Mn<sub>2</sub>Co<sub>5</sub>Ir<sub>9</sub> (P-6m2, no. 187) was studied in r2SCAN, where its rigidity modulus equals 128 GPa and its modulus of elasticity in tension equals 330 GPa.
Within r2SCAN+rVV10, Mg27Te16Se7S4 (F-43m) is found to have an enthalpy of formation of -1.2 eV per atom.
Experimentally, LaNb3O9 (perovskite) has a band gap of 3.22 eV. Within HSE06, LaNb<sub>3</sub>O<sub>9</sub> (P2<sub>1</sub>2<sub>1</sub>2<sub>1</sub>, no. 19) is found to have a calculated band-gap energy of 3.7 eV.
SrGeSF (R-3m, no. 166) was studied in r2SCAN, where its magnetization M equals 0.0 μB per atom.
PrNiRhAs<sub>2</sub> (P4/nmm, no. 129) was studied in r2SCAN, where its ρ<sub>calc</sub> equals 8.65 g cm⁻³, its energy above the lowest-energy combination of other phases equals -5 meV/atom and its density of states at the Fermi energy equals 0.26 per eV per atom.
Within r2SCAN, LiCu<sub>3</sub>SiTe<sub>4</sub> (Pnma, no. 62) is found to have a magnetization M of 0.0 μB per atom.
Within r2SCAN, V<sub>8</sub>Os<sub>8</sub>Ir<sub>8</sub>Zn<sub>8</sub>H (Imm2, no. 44) (non-spin-polarized) is found to have an average volume per atom of 13 A^3/atom.
Within r2SCAN+U, Li<sub>3</sub>VO<sub>4</sub> (I-42m, no. 121) is found to have a rigidity modulus of 39 GPa and a modulus of elasticity in tension of 99 GPa.